Compound, Space group, System, Functional, Result
V2Re2Mo3, C2/m, -, DFT (r2SCAN), density of electronic states g(E) within roughly 0.2 eV on either side of the Fermi level 0.571 states/eV per atom
SnPt3S8, C2/m, +2.4% biaxial strain in the (100) plane, rev-vdW-DF2, energy relative to the unstrained structure 12.03 meV per atom; average in-plane stress (tensile positive) 4.122 GPa